Formula, Theory, Remark, Result
"Si0.802N0.198:H glass (19 at.% H, 2.004 g/cc)", r²SCAN+rVV10, a learned potential made the glass, modulus of elasticity in tension 83.105 GPa; ⟨CN⟩ 3.755; mean bond distance 2.179 Å; formation energy relative to the pure elements -0.077 eV/atom; calculated pressure -2.411 GPa
"germanium-selenium-sulfur glass (10 at.% Ge, 57 at.% Se and 33 at.% S)", r²SCAN+rVV10, a learned potential made the glass, electronic contribution to the dielectric constant 6.05; total static dielectric constant 7.20
amorphous In83Si9Al8 oxide, r²SCAN+rVV10, a learned potential made the glass, mass density 6.300 g/cm³; modulus of elasticity in tension 109.249 GPa; avg. CN of cations 5.426; mean bond distance 2.104 Å; formation energy relative to the pure elements -2.022 eV/atom
amorphous Al40Zn34In26 oxide, r²SCAN+rVV10, a learned potential made the glass; this method failed its lab check; its conductivities tend to be low, 600 K thermal conductivity by the Allen-Feldman (AF) method 0.960 W/m·K
Si23.8Mg18.7O40.3N17.3 glass, r²SCAN, a learned potential made the glass, energy of formation (E_form) -2.324 eV/atom
"germanium-arsenic-tellurium glass (11 at.% Ge, 30 at.% As and 59 at.% Te)", r²SCAN+rVV10, a learned potential made the glass, specific heat capacity in the harmonic approximation at 100 K 0.182 kJ/(kg K); specific heat capacity in the harmonic approximation at 150 K 0.208 kJ/(kg K); specific heat capacity in the harmonic approximation at 200 K 0.219 kJ/(kg K); specific heat capacity in the harmonic approximation at 250 K 0.225 kJ/(kg K); specific heat capacity in the harmonic approximation at room temperature 0.228 kJ/(kg K); specific heat capacity in the harmonic approximation at 400 K 0.231 kJ/(kg K)
"antimony-selenium-sulfur glass (30 at.% Sb, 41 at.% Se and 29 at.% S)", r²SCAN+rVV10, a learned potential made the glass, specific heat capacity in the harmonic approximation at 500 K 0.312 kJ/(kg K); specific heat capacity in the harmonic approximation at 600 K 0.314 kJ/(kg K)
Zn-In-Al-O glass (cation ratio Zn:In:Al = 65:25:10), r²SCAN+rVV10, a learned potential made the glass, specific heat capacity in the harmonic approximation at 100 K 0.212 kJ/(kg K); specific heat capacity in the harmonic approximation at 150 K 0.304 kJ/(kg K); specific heat capacity in the harmonic approximation at 200 K 0.374 kJ/(kg K); specific heat capacity in the harmonic approximation at 250 K 0.425 kJ/(kg K); specific heat capacity in the harmonic approximation at room temperature 0.461 kJ/(kg K); specific heat capacity in the harmonic approximation at 400 K 0.506 kJ/(kg K)